First-principles data

A Zn atom (bonded to 4 O; 3.53 Å from the defect) at an O vacancy holding one H (charge +1; as H on metal; the missing O was bonded to 4 Zn; nearest metals Zn at 1.6 Å, Zn at 2.0 Å, Zn at 2.1 Å, Zn at 2.9 Å and Zn at 3.5 Å) in gallium zinc oxide (amorphous, 1 Ga per 5 Zn) was studied in DFT-r2SCAN (remark: not checked against measurements; a learned potential made the glass; without the cell's charged background, about 0.2 eV higher per unit of positive charge; with the core hole its sign may differ), where its ΔE_B(Zn 1s, initial state) with respect to the pristine-film Zn average equals -0.02 eV and its change in the atom's initial-state Zn 1s binding energy on introducing the defect equals -0.09 eV. Within DFT-r2SCAN, a Zn atom (bonded to 4 O; 2.60 Å from the defect) at interstitial H (charge -1; as a hydroxyl; nearest metals Zn at 2.4 Å, Ga at 2.6 Å, Zn at 2.6 Å, Ga at 2.6 Å and Zn at 3.0 Å) in gallium zinc oxide (amorphous, 1 Ga per 2 Zn) (remark: not checked against measurements; a learned potential made the glass; metals trap two of the electrons, and in HSE06 such forms are almost never as stable as charge +1; without the cell's charged background, about 0.2 eV higher per unit of positive charge; with the core hole its sign may differ) is found to have a ΔE_B(Zn 1s, initial state) with respect to the pristine-film Zn average of 0.37 eV and a change in the atom's initial-state Zn 1s binding energy on introducing the defect of 0.10 eV. Within DFT-r2SCAN, a Zn atom (bonded to 4 O; 3.70 Å from the defect) at an O vacancy (charge 0; the missing O was bonded to 2 In and 2 Zn; nearest metals Zn at 1.7 Å, In at 1.8 Å, In at 2.1 Å, Zn at 2.3 Å and Zn at 3.0 Å) in amorphous In-Zn oxide (In:Zn = 1:1) (remark: not checked against measurements; a learned potential made the glass; with the core hole its sign may differ) is found to have a ΔE_B(Zn 1s, initial state) with respect to the pristine-film Zn average of 0.12 eV and a change in the atom's initial-state Zn 1s binding energy on introducing the defect of 0.14 eV.